Compound  Space group  Theory  Result
CrNb₂O₉Sr₃  P-3m1  r2SCAN+U  magnetisation μ0M 0.12 T; P(EF) -100 %
La5GaAl2  I4/mcm  DFT-r2SCAN  magnetisation μ0M 0.005 T; P(EF) 18 %
K2InPuF8  I-4m2  DFT-r2SCAN  magnetisation μ0M 0.32 T
Al₃Mn₄Ti  P4/mmm  DFT-r2SCAN  magnetisation μ0M 1.14 T; P(EF) -20 %
Pb3Mn2PaO9  P-3m1  r2SCAN+U  magnetisation μ0M 0.41 T; P(EF) 100 %
Cr₄PuSe₈  R-3m  DFT-r2SCAN  magnetisation μ0M 0.62 T; P(EF) 100 %
CrMnP  P-62m  DFT-r2SCAN  magnetisation μ0M 0.025 T; P(EF) 65 %
CoMg₃Y₄  P4/mmm  DFT-r2SCAN  magnetisation μ0M 0.008 T; P(EF) 2 %